We ran r2SCAN on CaYNi4Si4 in Cmmm and found that its density of states within about 0.4 eV of the Fermi level is 0.596 states/eV per atom.

When ZrZn3 in P63/mmc, #194 is calculated with r2SCAN+SOC, the density of states within about 0.4 eV of the Fermi level is 0.372 states/eV per atom.

When La2Pt4CuSi3 in C222 is calculated with PBEsol, the density of states within about 0.4 eV of the Fermi level is 0.531 states/eV per atom.

When a neutral Zr vacancy in ZrTiZn4 in F-43m (24-atom cell) is calculated with v2-sregTM, the density of states within about 0.4 eV of the Fermi level is 0.651 states/eV per atom, the spin polarisation near the Fermi level is -7.70 % and the largest spin moment on one atom is 0.934 μB.

We ran r2SCAN+D3(BJ)-ATM+SOC on CaAuF4 in I4/mcm, #140 (remark: doubtful: the average over energy may be far from the value at the Fermi level itself, and can even change the other way) and found that its density of states within about 0.4 eV of the Fermi level is 0.435 states/eV per atom.

When the neutral point defect V_Ru in ZrRuPdGa in I-4m2, #119 (32 atoms/cell) is calculated with r2SCAN, the density of states within about 0.4 eV of the Fermi level is 0.381 states/eV per atom.

We ran HSE06 on Ti5Sn2 in C2/m and found that its density of states within about 0.4 eV of the Fermi level is 0.671 states/eV per atom.

When the point defect Si_Ge in Ta2Ge in Pnma, #62 (site fraction 1/8) is calculated with r2SCAN+SOC, the density of states within about 0.4 eV of the Fermi level is 0.317 states/eV per atom.

When the neutral point defect N_i in Co2AlGe2 in P-3m1, #164 (30 atoms/cell) is calculated with r2SCAN (remark: doubtful: the average over energy may be far from the value at the Fermi level itself, and can even change the other way), the density of states within about 0.4 eV of the Fermi level is 0.341 states/eV per atom.

We ran PBEsol on Tl3CdSb in P21/m, #11 and found that its density of states within about 0.4 eV of the Fermi level is 0.431 states/eV per atom and its highest zone-centre vibration of the computed cell is 90.77 cm⁻¹.

We ran PBEsol on a neutral Ta vacancy in TaV2Ru in F-43m (32-atom cell) and found that its density of states within about 0.4 eV of the Fermi level is 0.911 states/eV per atom.

We ran r2SCAN on the point defect S_Se (site 1 of 2) in Sc5SbSe4 in C2/m, #12 (site fraction 1/12) and found that its density of states within about 0.4 eV of the Fermi level is 0.548 states/eV per atom.

We ran HLE17 on the point defect Os_Fe (site 2 of 3) in Fe6GaSi in P4/mmm, #123 (4.17% Os-doped) and found that its density of states within about 0.4 eV of the Fermi level is 0.758 states/eV per atom, its spin polarisation near the Fermi level is -58.34 %, its net spin moment of the cell is 55.75 μB and its largest spin moment on one atom is 2.615 μB.

We ran r2SCAN+SOC on the neutral point defect V_Au (14-fold site) in Sc5RhAu4 in P4/mmm, #123 (40 atoms/cell) and found that its density of states within about 0.4 eV of the Fermi level is 0.664 states/eV per atom.

When the neutral point defect V_Mg (14-fold site) in Mg3AgIn in Pm-3m, #221 (30 atoms/cell) is calculated with r2SCAN, the density of states within about 0.4 eV of the Fermi level is 0.318 states/eV per atom.

We ran r2SCAN on the neutral point defect V_Sn (site 7 of 7) in Sn7Ge4Si in P3m1, #156 (36 atoms/cell) and found that its density of states within about 0.4 eV of the Fermi level is 0.252 states/eV per atom.

When the neutral point defect H_i in NdPd3S4 in Pm-3n, #223 (32 atoms/cell) is calculated with r2SCAN, the density of states within about 0.4 eV of the Fermi level is 0.361 states/eV per atom, the spin polarisation near the Fermi level is 23.27 %, the net spin moment of the cell is 12.03 μB and the largest spin moment on one atom is 2.740 μB.

When the neutral point defect V_Ti (site 1 of 2) in Ti3WSi8 in C222, #21 (24 atoms/cell) is calculated with LDA (VWN), the density of states within about 0.4 eV of the Fermi level is 0.334 states/eV per atom.

We ran optB88-vdW on IrNi2Sb6 in P-31m, #162 and found that its density of states within about 0.4 eV of the Fermi level is 0.343 states/eV per atom.

We ran r2SCAN on the point defect Li_Cu in CuFeCoGe2 in P2/c, #13 (site fraction 1/6) and found that its density of states within about 0.4 eV of the Fermi level is 0.555 states/eV per atom.

When the neutral point defect V_Cu (9-fold site) in MgLaCu in P-62m, #189 (27 atoms/cell) is calculated with HSE06, the density of states within about 0.4 eV of the Fermi level is 0.756 states/eV per atom.

When V substituting for Sc in NiAs-type ScTe in P63/mmc (1 in 24) is calculated with PBEsol, the density of states within about 0.4 eV of the Fermi level is 0.785 states/eV per atom, the spin polarisation near the Fermi level is 2.60 %, the net spin moment of the cell is 2.439 μB and the largest spin moment on one atom is 2.412 μB.

We ran HSE06 on Ti3Mo4RuN8 in Cm and found that its density of states within about 0.4 eV of the Fermi level is 0.236 states/eV per atom.

When N substituting for S (site 1 of 2) in Y4SiSeS2 in P2/m (25% N) is calculated with LAK, the density of states within about 0.4 eV of the Fermi level is 0.289 states/eV per atom.

We ran r2SCAN+SOC on ordered ZrPdAgIn0.5Al0.5 in P-4m2, #115 and found that its density of states within about 0.4 eV of the Fermi level is 0.400 states/eV per atom.

We ran v2-sregTM on Zr2CuS4 in I41/amd and found that its density of states within about 0.4 eV of the Fermi level is 0.392 states/eV per atom.

We ran AM05 on LaW17C18 in R3m, #160 and found that its density of states within about 0.4 eV of the Fermi level is 0.292 states/eV per atom.

We ran BEEF-vdW on C substituting for S in Cu3AsS4 in P-43m (1 in 16) and found that its density of states within about 0.4 eV of the Fermi level is 0.419 states/eV per atom.

When the point defect Si_Nb (next to 5 Au and 9 Nb) in Nb3Au2 in I4/mmm, #139 (6.67% Si-doped) is calculated with vdW-DF-cx, the density of states within about 0.4 eV of the Fermi level is 0.668 states/eV per atom.

When the neutral point defect Fe_Ni (14-fold site) in YFe4Ni8 in C2/m, #12 (26 atoms/cell) is calculated with HISS, the density of states within about 0.4 eV of the Fermi level is 0.158 states/eV per atom, the spin polarisation near the Fermi level is 45.20 %, the net spin moment of the cell is 39.98 μB and the largest spin moment on one atom is 3.431 μB.

We ran optB88-vdW on BaAg2ZnF8 in P-1, #2 and found that its density of states within about 0.4 eV of the Fermi level is 0.397 states/eV per atom.

When Te3As4 in R-3m, #166 is calculated with LDA (remark: doubtful), the density of states within about 0.4 eV of the Fermi level is 0.244 states/eV per atom.